DFT results

1. triclinic Cl8Ge2KV [P-1]: r2SCAN+U+rVV10 energy above the ground-state hull 57 meV per atom, crystallographic density D_x 2.83 g/cc
2. C24H28Nd2O26 [P-1]: r2SCAN+rVV10 C24 1.1 GPa, C25 -3.3 GPa, C26 -5.2 GPa, C34 6.1 GPa, C35 -20.8 GPa, C36 -10.9 GPa
3. monoclinic Cl4LiTi [P2/m]: r2SCAN+U+rVV10 energy above the ground-state hull 0.0 meV per atom, crystallographic density D_x 2.53 g/cc
4. BaSr2LaPd [P4/mmm]: DFT (r2SCAN) average Bader volume per Ba atom 54.4 Å^3, average Bader volume per Sr atom 29.2 Å^3, average Bader volume per La atom 58.0 Å^3, average Bader volume per Pd atom 52.4 Å^3
5. orthorhombic AuSe2Y [Ama2]: DFT (r2SCAN) energy above the ground-state hull 88 meV per atom, cohesive energy of the solid 4.47 eV/atom, crystallographic density D_x 7.71 g/cc, energy of formation including the spin-orbit interaction -1.312 eV/atom
6. Cr3Rh3Ir2 [Immm]: DFT (r2SCAN) net magnetization 0.24 μB per atom
7. orthorhombic IrOY3 [Cmcm]: DFT (r2SCAN) N(E_F) 0.59 per eV per atom
8. Fr4USe5 [I4]: r2SCAN+rVV10 shortest U–Se bond length 2.62 angstrom, shortest Fr–Se bond length 3.56 angstrom